{"compound": "P2-sodium cobalt oxide", "space_group": "P63/mmc", "method": "HSE06", "lattice constant a [Å]": 2.865, "lattice constant c [Å]": 10.49, "density [g/cm³]": 5.071, "mean distance to the nearest neighbour [Å]": 2.026, "shortest distance from Co to its first shell of neighbours [Å]": 1.925, "longest distance from Co to its first shell of neighbours [Å]": 1.925}